| Crystal | System | Functional | Remark | Magnetic moment [Bohr magnetons per atom] |
|---|---|---|---|---|
| CoPt | (001)-oriented slab, approximately 7 Å thick, with Rh on the outermost Pt sites | DFT-LDA | doubtful | 1.16 |